Simulation summary

Compound & Symmetry & Case & Method & Remark & Result \\
\hline
wurtzite indium nitride & P63mc, hexagonal & W at an interstitial site & r²SCAN with HSE06 band edges & an unsure finite-size correction; a lower state may be missing; this method missed its lab check on levels & zero-phonon transition energy for hole capture by the q = +4 defect 0.44 eV; E_rel (h⁺ capture at q = +4) 0.58 eV; mean energy of the phonons coupled to hole capture by a centre of charge +4 34 meV; lower-bound estimate of the Huang–Rhys parameter S for hole trapping in charge state +4 16.9; crossing-point barrier for nonradiative multiphonon hole capture by the center in charge state +4 0.01 eV \\
Cl occupying the oxygen site in underdense a-InGaZnO4 (ρ = 5.53 g cm⁻³) & - & mean over sites, Fermi level at the conduction band minimum, against ½Cl2 and ½O2 & DD-PBE0 & a learned potential made the glass; not checked against measurements; some of its traps are shallow in r2SCAN, and may ionise in a larger cell & formation energy in charge state -1 1.90 eV \\
δ-ZnCl2(100) & - & reaction Zn* + 2 Cl* + PMe3(g) → Zn vacancy + ZnCl2(PMe3)(g) at a top Zn atom (originally bonded to 4 Cl), 1.82 nm² cell & RPBE//r²SCAN+rVV10 & not checked against measurements & overall energy of reaction per atom etched 0.44 eV \\
surface-bound Nb(CH3)3Cl2 on silicon-terminated NbSi2(10-12) & - & - & r²SCAN+rVV10//rev-vdW-DF2 & the same calculation in rev-vdW-DF2 missed its lab check & adsorbate binding energy (negative = attractive) -1.68 eV; energy of formation from Nb(s), CH4(g), HCl(g) and H2(g) -0.54 eV \\
the reaction Ru(chd)(CO)3* → Ru(CO)3* + chd* on Ru(10-11) & - & chd: 1,3-cyclohexadiene & optB88-vdW//rev-vdW-DF2 & the same calculation in rev-vdW-DF2 missed its lab check; the saddle has no imaginary mode on a rigid slab; the barrier may be too low, as DFT didn't follow the whole path; an earlier saddle may be higher & forward activation barrier from the adsorbed reactant 0.21 eV; E_TS relative to the gas-phase reactant -3.97 eV \\
BHI* on Mo(110) & - & - & RPBE//rev-vdW-DF2 & the same calculation in rev-vdW-DF2 missed its lab check; some starts fell apart, so it may be short-lived & formation energy taking BH3(g), HI(g) and H2(g) as reference states -2.54 eV \\
4H-silicon carbide & - & Zn replacing Si, 4H polytype, charge +1, spin 3/2, on the hexagonal site of Si, about C3v symmetry, nucleus: Si with 4 C at 1.87 to 1.89 Å, 1.87 Å from the atom with the most spin, mean of 3 alike & HSE06 & - & atomic spin population (Voronoi partitioning) 0.007 electrons; s-orbital spin population in the atom's PAW sphere -0.002 electrons; integrated p spin density inside the atomic PAW sphere -0.002 electrons; integrated d spin density inside the atomic PAW sphere 0.009 electrons \\
bare α-Al2O3(0001) & - & C atom (bonded to H and 2 C) of intact adsorbed pyrrole, coverage 0.73 per nm² & r²SCAN ΔSCF on r²SCAN+rVV10 geometries & not checked against measurements & core-level C 1s binding-energy shift (relative to C bonded to H and 2 C in gaseous pyrrole) 0.11 eV; initial-state part of the C 1s shift (relative to C bonded to H and 2 C in gaseous pyrrole) 1.12 eV; final-state (screening) part of the C 1s shift (relative to C bonded to H and 2 C in gaseous pyrrole) -1.01 eV \\
isolated system of one neutral niobium atom and one neutral rhodium atom & - & lowest electronic state found, spin-unrestricted & scalar-relativistic MP2 & unlike r2SCAN's & N↑ − N↓ at 0.45 Å separation 2; N↑ − N↓ at 0.5 Å separation 2; N↑ − N↓ at 0.7 Å separation 4 \\
Cl adatom on amorphous SiO2 with 4.1 OH/nm² & - & coverage 0.69 per nm² & HSE06-D3//r²SCAN+rVV10 & the same calculation in r2SCAN+rVV10 missed its lab check; one small patch, and a learned potential made the glass; the surface is metastable, as it has a lower form & electronic adsorption energy ΔE_ads, exothermic negative -0.41 eV; binding energy relative to ½ Cl2 (negative = more stable than ½ Cl2) 0.90 eV \\
an isolated pair of neutral N and La atoms & - & lowest electronic state found, spin-unrestricted & scalar-relativistic PBE0 & unlike r2SCAN's & N↑ − N↓ at 0.8 Å separation 0.00 \\
gaseous PhEt & - & name: ethylbenzene & r²SCAN-D4//ωB97X-D3(BJ) & this method's mean absolute error is over its lab check's limit & first vertical ionization energy 8.68 eV \\
P2O5-SiO2 glass with an atomic ratio Si:P of 8:1 (model composition Si32P4O74) & - & one triplet O2 molecule, at one cell's lowest site, centred 3.09 Å from the nearest atom of the undisturbed glass, closest contact O to O 3.09 Å & PBE0-D3(BJ) on r²SCAN+rVV10 geometries & not checked against measurements; the glass is a bond-switching model; the search can miss sites where the gas takes an electron or reacts & energy of solution from the gas phase (negative if energetically favourable) -0.22 eV \\
the gas-phase dissociative ionization e⁻ + ReO3(OMe) → ReO2(OMe) + O⁺ + 2 e⁻ & - & - & PBE0-D3(BJ)//ωB97X-D3(BJ) & not checked against measurements & thermochemical threshold at 0 K 19.70 eV \\
InGaZnO4 (R3m) with Ca on 6.25% of the Zn sites (7.7×10²⁰ cm⁻³) & - & crystal with Ga and Zn in separate layers, periodic array of neutral dopants, at the undoped r2SCAN lattice, no spin-orbit coupling & TASK on r²SCAN geometries & not checked against measurements & conduction band velocity normalized to the undoped band's at the level one electron per dopant would reach (corrected for the dopant array's band folding) 0.99; unfolded conduction band (CB) weight at the Fermi level for an electron density equal to the dopant density 98 %; relative Ca weight in conduction-band states at the one-electron-per-dopant filling level 0.1 %; contribution of the replaced host atom to the conduction band before doping, at the Fermi level for one electron per dopant 0.5 % \\
N_O defect in a-In-Ga-Zn-O with a cation ratio of In:Ga:Zn = 2:1:3 & - & at an O site originally bonded to Zn at 1.88 Å, Zn at 1.92 Å, In at 2.04 Å, Fermi level at the conduction band minimum, against ½N2 and ½O2 & r2SCAN & a learned potential made the glass; not checked against measurements, and a related check on crystals missed; one site in one model; includes a lasting rearrangement of the glass & formation energy in charge state +1 4.15 eV \\
orthorhombic HfO2 (space group Pbca, antipolar) & - & clamped to the polar phase's (111) plane at -3% biaxial strain, in its own lowest orientation & r²SCAN+rVV10 & not checked against measurements & relative energy with respect to the ferroelectric Pca2_1 film -29.8 meV per formula unit \\
missing O atom with Cl added, near the boundary of amorphous SiO2 on amorphous InGaZnO4 & - & 1.2 Å into the amorphous InGaZnO4 from interface 2 & HSE06 & one site in one model; this method missed its lab check & Fermi contact coupling of 115In at the atom carrying the most spin, charge state 0 9249.7 MHz \\
the gas-phase dissociative ionization e⁻ + GaF2Br → GaFBr + F⁺ + 2 e⁻ & - & - & r²SCAN-D4//ωB97X-D3(BJ) & not checked against measurements & thermochemical threshold at 0 K 22.57 eV \\
gaseous AlMe(OEt)⁺ & - & singlet, cation of: ethoxo(methyl)aluminium & ωB97X-D3(BJ) & - & net atomic charge of aluminum in the Hirshfeld scheme 0.99 e; total Hirshfeld charge of the methyl group 0.06 e; Hirshfeld group charge q(OEt) -0.05 e \\
gas-phase reaction SnMe3(NEt2) → SnMe2(NEt2) + Me & - & - & a collision-limit estimate on ωB97M(2)//PBE0-D3(BJ) & not checked against measurements & log₁₀ of the upper-bound high-pressure-limit rate coefficient in s⁻¹ at 200 °C -12.9; log₁₀ of the upper-bound high-pressure-limit rate coefficient in s⁻¹ at 300 °C -7.4; log₁₀ of the upper-bound high-pressure-limit rate coefficient in s⁻¹ at 400 °C -3.6 \\
polar orthorhombic (space group No. 29) ZrO2 co-substituted with Y (3.12% of cation sites) and Ga (3.12% of cation sites) plus compensating O-site vacancies (1.56% of O sites) & - & stress-free, one quasi-random Zr30YGaO63 cell, uniform polarization reversal with the polar and spacer layers swapping roles & LDA & the same calculation in r2SCAN+rVV10 missed its lab check; real films switch at far lower fields & theoretical intrinsic coercivity from the steepest slope of the polarization-reversal path, forward 9.8 MV/cm; E_c,int from the path's maximum slope, backward direction 7.6 MV/cm \\
a-InGaZnO (In:Ga:Zn = 5:1:3) & - & O atom (bonded to 1 In, 1 Ga and 2 Zn; 2.86 Å from the defect) at an O vacancy (charge +2; the missing O was bonded to 2 In, 1 Ga and 1 Zn; nearest metals In at 2.3 Å, In at 2.3 Å, Zn at 2.5 Å, Ga at 2.9 Å and In at 3.3 Å) & r2SCAN & such values missed their lab check; a learned potential made the glass; the structure isn't a minimum in HSE06; includes a lasting rearrangement of the glass & ¹⁷O NMR quadrupolar coupling parameter C_Q 3.06 MHz; EFG tensor asymmetry 0.71 \\
amorphous In-Ga-Zn oxide (In:Ga:Zn = 1:3:6) & - & O atom (neighbours Ga at 1.85 Å (which has 3 O), Ga at 1.85 Å (4 O), Zn at 2.05 Å (4 O); 2.96 Å from the defect) at an O vacancy (charge +1; the missing O was bonded to 2 Ga and 2 Zn; nearest metals Ga at 1.8 Å, Zn at 1.9 Å, Ga at 2.4 Å, Zn at 2.4 Å and Ga at 3.5 Å) & r2SCAN & a learned potential made the glass; this form is never the stable one in HSE06 & s-orbital spin population in the atom's PAW sphere 0.006 electrons; p component of the local spin magnetization in the PAW sphere 0.057 electrons \\